First-principles data

gaseous SiPh(OMe)3, name: trimethoxy(phenyl)silane by binary-encounter-Bethe (BEB) theory on G0W0 levels//ωB97X-D3(BJ) (remark: this method missed its lab check) -> maximum total electron-impact ionization cross section 31.1 Å²
gaseous WCl5(thf), name: pentachloro(tetrahydrofuran)tungsten by binary-encounter-Bethe (BEB) theory on G0W0 levels//ωB97X-D3(BJ) (remark: not checked against measurements) -> maximum total electron-impact ionization cross section 35.2 Å², E(σ<sub>max</sub>) for electron-impact ionization 70 eV